Calculated properties

aqueous cleavage of the Ge-Si bond of Ge(OH)2-Si on an edge of a ten-atom cage cut from silicon and capped with H, as on a (100) face, with Si elsewhere (a cluster model of SiGe) by OH⁻, 3 additional explicit water molecules, 1 M etchant, associative mechanism
functional: r²SCAN-D4/SMD//B3LYP-D4
remark: this method missed its lab check; the change with temperature is unreliable; ωB97M-V's barriers for Ge and SiGe are far above those from measured etch rates
log10 of the Eyring rate per bond in s⁻¹ (80 °C, 1 mol/L of etchant): 3.6

aqueous NH3-assisted H2O2 oxidation of the Ge-H bond of GeH2(GeH3)-H, a cluster model for germanium, 3 additional explicit water molecules, 1 M preassociated etchant, single-step oxidation
functional: ωB97M-V/C-PCM//B3LYP-D4
remark: this method missed its lab check; the change with temperature is unreliable; B3LYP-D4 and ωB97M-V disagree, so the saddle may be misplaced; probably too high, as this functional overestimates saddles with a long O-O bond; ωB97M-V's barriers for Ge and SiGe are far above those from measured etch rates
log10 of the Eyring rate per bond in s⁻¹ (80 °C, 1 mol/L of preassociated etchant): -15.0

reaction of the H2PO4⁻ anion with Al(OH)2(H2O)–OAl(OH)2(H2O) (model compound for Al2O3) that cleaves the Al–O linkage in water, 3 additional explicit waters, etchant concentration 1 mol/L, via initial coordination of the entering group to the metal
functional: LC-ωPBE-D3(BJ)/SMD//B3LYP-D4
remark: this method missed its lab check; the change with temperature is unreliable; the metal has fewer neighbors than in many solids, so may react far more easily than its film; the metal may hold too few waters; ωB97M-V's barriers on metals are below measured ones; forms with a further bridge, which can be much lower, were left out
log10 of the Eyring rate per bond in s⁻¹ (80 °C, 1 mol/L of etchant): 8.1
log10 of the Eyring rate per bond in s⁻¹ (160 °C, 1 mol/L of etchant): 9.1

the aqueous cleavage of the Si-O bond of SiF3-OSiH3 (a cluster model of SiO2) by water (helped by HF), 3 further explicit waters, etchant at 1 mol/L, associative path
functional: r²SCAN-D4/SMD//B3LYP-D4
remark: this method missed its lab check; the change with temperature is unreliable; another of the molecules may react from a side branch more easily
log10 of the Eyring rate per bond in s⁻¹ (80 °C, 1 mol/L of etchant): 6.1

Si-O bond-breaking step in wet etching of Ga silicate by aqueous H3PO4 (cluster model Si(OH)3-OGa(OH)2(H2O)), 3 additional explicit water molecules, 1 M etchant, associative mechanism
functional: ωB97M-V/C-PCM//B3LYP-D4
remark: this method missed its lab check; the change with temperature is unreliable; the metal has fewer neighbors than in many solids, so may react far more easily than its film; the metal may hold too few waters; forms with a further bridge, which can be much lower, were left out
log10 of the Eyring rate per bond in s⁻¹ (80 °C, 1 mol/L of etchant): 2.5
log10 of the Eyring rate per bond in s⁻¹ (160 °C, 1 mol/L of etchant): 3.3

aqueous NH3-assisted H2O2 oxidation of the Ge-H bond of Ge(GeH3)3-H, a cluster model for germanium, 3 additional explicit water molecules, 1 M preassociated etchant, single-step oxidation
functional: ωB97M-V/C-PCM//B3LYP-D4
remark: this method missed its lab check; the change with temperature is unreliable; probably too high, as this functional overestimates saddles with a long O-O bond; ωB97M-V's barriers for Ge and SiGe are far above those from measured etch rates
log10 of the Eyring rate per bond in s⁻¹ (80 °C, 1 mol/L of preassociated etchant): -13.9

H3O⁺-assisted hydrolysis of Ti(OH)2F–OTi(OH)3 (a cluster mimicking TiO2) at the Ti–O bond in water, 3 extra explicit H2O, [etchant] = 1 M, hydrolysis pathway
functional: PBE0-D3(BJ)/SMD//B3LYP-D4
remark: this method missed its lab check; the change with temperature is unreliable; the metal has fewer neighbors than in many solids, so may react far more easily than its film; the metal may hold too few waters; ωB97M-V's barriers on metals are below measured ones; forms with a further bridge, which can be much lower, were left out
log10 of the Eyring rate per bond in s⁻¹ (80 °C, 1 mol/L of etchant): 5.2
log10 of the Eyring rate per bond in s⁻¹ (160 °C, 1 mol/L of etchant): 4.7

Ga-O bond breaking by HCl(aq) in Ga2O3 modeled as a GaF2(H2O)-OGa(OH)2(H2O) cluster, 1 M pre-complexed etchant, +3 explicit H2O, new metal-ligand bond forms first
functional: LC-ωPBE-D3(BJ)/SMD//B3LYP-D4
remark: this method missed its lab check; the change with temperature is unreliable; the metal has fewer neighbors than in many solids, so may react far more easily than its film; the metal may hold too few waters; ωB97M-V's barriers on metals are below measured ones; forms with a further bridge, which can be much lower, were left out
log10 of the Eyring rate per bond in s⁻¹ (80 °C, 1 mol/L of preassociated etchant): 7.9